DFT results

hexagonal LaRh3B2 (space group P6/mmm, no. 191) by DFT (r2SCAN) => electrical resistivity due to phonon scattering at 300 K in the direction of highest conductivity (r²SCAN plus any spin-orbit coupling correction) 15.46 μΩ·cm
cubic BaPdGe (space group P213, no. 198) by DFT (r2SCAN) => electrical resistivity due to phonon scattering at 300 K in the direction of highest conductivity (r²SCAN plus any spin-orbit coupling correction) 48.67 μΩ·cm
YB2C2 (space group P4/mbm) by DFT (r2SCAN) => electrical resistivity due to phonon scattering at 300 K in the direction of highest conductivity (r²SCAN plus any spin-orbit coupling correction) 16.70 μΩ·cm
YSc2Pd3 (space group P4/mmm) by DFT (r2SCAN) => electrical resistivity due to phonon scattering at 300 K in the direction of highest conductivity (r²SCAN plus any spin-orbit coupling correction) 12.35 μΩ·cm
B2 TiRu (space group Pm-3m), spin-orbit: if heavy by DFT (r2SCAN) => electrical resistivity due to phonon scattering at 300 K in the direction of highest conductivity (r²SCAN plus any spin-orbit coupling correction) 5.27 μΩ·cm, ρ_max/ρ_min over directions (r2SCAN, SOC-corrected where applicable) 1.00, electrical resistivity due to phonon scattering at 77 K in the Ziman approximation, using r2SCAN with any correction for spin-orbit interaction 0.47 μΩ·cm, phonon-limited (1/ρ)(dρ/dT) at T = 300 K 0.398 % per K, r2SCAN Drude scattering time τ of electrons at 300 K, including any SOC correction 41.6 fs, Drude plasma energy at the r2SCAN level, with any correction for the spin-orbit interaction 4.73 eV
Zr4C3N (space group R-3m), spin-orbit: if heavy by DFT (r2SCAN) => electrical resistivity due to phonon scattering at 300 K in the direction of highest conductivity (r²SCAN plus any spin-orbit coupling correction) 11.46 μΩ·cm, ρ_max/ρ_min over directions (r2SCAN, SOC-corrected where applicable) 1.97, electrical resistivity due to phonon scattering at 77 K in the Ziman approximation, using r2SCAN with any correction for spin-orbit interaction 0.79 μΩ·cm, phonon-limited TCR at 300 K (r2SCAN, including any SOC correction) 0.500 % per K, Drude transport lifetime τtr at T = 300 K 18.71 fs, plasma energy ħω_p (r2SCAN) 4.37 eV
tetragonal Sc4Ga2O (space group I4/mmm, no. 139) by DFT (r2SCAN) => electrical resistivity due to phonon scattering at 300 K in the direction of highest conductivity (r²SCAN plus any spin-orbit coupling correction) 53.84 μΩ·cm
Ca2PdZn2 (space group Immm) by DFT (r2SCAN) => electrical resistivity due to phonon scattering at 300 K in the direction of highest conductivity (r²SCAN plus any spin-orbit coupling correction) 16.41 μΩ·cm
monoclinic Ti3Nb2C4 (space group C2/m, no. 12) by DFT (r2SCAN) => electrical resistivity due to phonon scattering at 300 K in the direction of highest conductivity (r²SCAN plus any spin-orbit coupling correction) 23.39 μΩ·cm
Zr2Ge (space group I4/mcm) by DFT (r2SCAN) => electrical resistivity due to phonon scattering at 300 K in the direction of highest conductivity (r²SCAN plus any spin-orbit coupling correction) 12.26 μΩ·cm
orthorhombic SrTc4As2 (space group Cmmm, no. 65) by DFT (r2SCAN) => electrical resistivity due to phonon scattering at 300 K in the direction of highest conductivity (r²SCAN plus any spin-orbit coupling correction) 30.78 μΩ·cm
hexagonal CaLaZn10 (space group P6/mmm, no. 191), spin-orbit: if heavy by DFT (r2SCAN) => electrical resistivity due to phonon scattering at 300 K in the direction of highest conductivity (r²SCAN plus any spin-orbit coupling correction) 14.12 μΩ·cm, ρ_max/ρ_min over directions (r2SCAN, SOC-corrected where applicable) 1.64, electrical resistivity due to phonon scattering at 77 K in the Ziman approximation, using r2SCAN with any correction for spin-orbit interaction 3.59 μΩ·cm, phonon-limited TCR at 300 K (r2SCAN, including any SOC correction) 0.350 % per K, r2SCAN Drude scattering time τ of electrons at 300 K, including any SOC correction 9.8 fs, Drude plasma energy at the r2SCAN level, with any correction for the spin-orbit interaction 5.11 eV